Calculated properties

DFT (r2SCAN) gives a dilute Ga solute in epsilon-Co₃N a solution enthalpy ΔH_sol of gallium of 0.48 eV, a Ga solution enthalpy at saturation of 1.79 eV and a ΔV per Ga atom of 2.5 Å3.
DFT (r2SCAN) predicts that Co₈FeHf₃ [R3̄m] has a magnetic moment per atom of 1.00 Bohr magnetons per atom.
DFT (r2SCAN) gives Pd3Ge4 [R-3m] a r2SCAN-calculated hydrogen adsorption energy ΔE_H of -0.19 eV, an energy of adsorption of CO (r²SCAN meta-GGA) of -0.526 eV and a difference in adsorption energy (H minus CO) at the r2SCAN level of 0.33 eV.
r2SCAN+rVV10 predicts that Hf₄ScN₅(101̄7) surface [R3̄m] has a workfunction of 2.72 eV.
r2SCAN+rVV10 gives PrAsO₃(111̄) surface [P2₁/m] (remark: 4f levels left out) an E_vac − E_CBM (semilocal DFT) of 2.63 eV and a depth of the valence band maximum below the vacuum level in semilocal DFT of 5.78 eV.
r2SCAN+rVV10 gives InCu₂Te₃ [Cc] an elastic shear modulus of 17 GPa and a Young's modulus (Y) of 47 GPa.
DFT (r2SCAN) predicts that Ni₂B [I4/mcm] (face: (0 0 1), rich: Ni) has an E_surf of the energetically preferred (001) termination in the Ni-rich limit of 2.51 J m-2.
vdW-DF-cx predicts that Mg2GaPN4 [Pc] has a magnetic moment per atom of 0.00 Bohr magnetons per atom.
hybrid DFT (HSE06) gives Fe₂GeO₅ [P1̄] a theoretical min. direct gap of 3.25 eV, a crystallographic density Dx of 4.97 g/cm^3 and an energy relative to the most stable decomposition products of 18 meV atom⁻¹.
r2SCAN+rVV10 gives Sc₆BiS₄ [P6₃/mmc] (remark: the magnetic order is undecided) a magnetic moment per atom of 0.07 Bohr magnetons per atom.
DFT (r2SCAN) predicts that MoSc₂ [P4/nmm] (remark: the magnetic order is undecided) has a largest site-resolved magnetic moment of 0.40 μB, a magnetization of 0.11 T, an unsigned degree of spin polarisation at EF of 23 % and an energetic preference for ferromagnetism over the lowest-lying alternative ordering of 2 meV per magnetic atom.
DFT (r2SCAN) predicts that Ni₁₅FeSb₄ [P4/mmm] (remark: the magnetic order is undecided) has a largest site-resolved magnetic moment of 3.24 μB, a magnetization of 0.30 T, an unsigned degree of spin polarisation at EF of 7 % and an energetic preference for ferromagnetism over the lowest-lying alternative ordering of 0.0 meV per magnetic atom.
r2SCAN+rVV10 gives pavonite (Bi₃AgS₅) a crystallographic density Dx of 6.76 g/cm^3, an energy relative to the most stable decomposition products of -2 meV atom⁻¹ and a cohesive energy Ec of 3.31 eV per atom. Experimentally, it has a density of 6.8 g/cm³ (pavonite, synthetic).
r2SCAN+U gives V₃Ni₃Li₄Sb₂O₁₆ [Cm] (remark: the magnetic order is undecided) a largest site-resolved magnetic moment of 1.66 μB, a magnetization of 0.04 T and an energetic preference for ferromagnetism over the lowest-lying alternative ordering of 0.0 meV per magnetic atom.
a fit to the RPA's screening (on r2SCAN's bands) gives InMg₂AgTe₄ [I4̄2m] an inverse screening radius of 1.11 Å⁻¹.
r2SCAN+rVV10 predicts that SrLiBS₃ [Pnma] has a magnetic moment per atom of 0.00 Bohr magnetons per atom.